{"formula": "Ni3Fe (0001) surface", "sg": "P63/mmc", "case": "4.0 Å thin film", "xc": "r2SCAN meta-GGA", "E_surf [J m-2]": 2.2}
{"formula": "WTi2O6", "sg": "P-31m", "case": "(10-10) surface, 17.2 Å film", "xc": "HSE06 hybrid DFT", "remark": "doubtful: it includes the strain energy of another functional's geometry", "E_surf [J m-2]": 1.1}
{"formula": "VRh3 (111) surface", "sg": "Pm-3m", "case": "8.7 Å thin film", "xc": "DFT-LDA", "remark": "doubtful: it includes the strain energy of another functional's geometry", "E_surf [J m-2]": 2.7}
{"formula": "tetragonal zircon BiVO4 (100) surface", "case": "11.0 Å thin film", "xc": "HSE06 hybrid DFT", "E_surf [J m-2]": 0.3}
{"formula": "KLuO2 (11-20) surface", "sg": "P63/mmc", "case": "5.0 Å thin film", "xc": "HISS+SOC", "remark": "doubtful: it includes the strain energy of another functional's geometry", "E_surf [J m-2]": 1.3}
{"formula": "Ir4CoAl5 (101) surface", "sg": "P4/mmm", "case": "11.6 Å thin film", "xc": "DFT (PBEsol)", "E_surf [J m-2]": 3.1}
{"formula": "Ag2GaBO4", "sg": "I-4", "case": "(100) surface, 4.8 Å film", "xc": "HSE06 hybrid DFT", "E_surf [J m-2]": 0.5}
{"formula": "BaAgSeF (100) surface", "sg": "P4/nmm", "case": "6.5 Å thin film", "xc": "optPBE-vdW", "remark": "doubtful: it includes the strain energy of another functional's geometry", "E_surf [J m-2]": 0.7}
{"formula": "Ag2SbTe2Se (110) surface", "sg": "Cmc21", "case": "12.4 Å thin film", "xc": "DFT (PBEsol)", "E_surf [J m-2]": 0.2}
{"formula": "W4Ni3 (010) surface", "sg": "Cm", "case": "4.0 Å thin film", "xc": "DFT (PBEsol)", "remark": "doubtful: the cell's symmetry or starting geometry may have kept it from a lower structure", "E_surf [J m-2]": 2.9}
{"formula": "KScSe2", "sg": "P-3m1", "case": "(10-10) surface, 13.6 Å film", "xc": "PET-OMat-S (machine-learned potential)", "E_surf [J m-2]": 0.3}
{"formula": "Pd6Au5Ag (001) surface", "sg": "P2/m", "case": "6.9 Å thin film", "xc": "HSE06 hybrid DFT", "remark": "doubtful: it includes the strain energy of another functional's geometry", "E_surf [J m-2]": 1.1}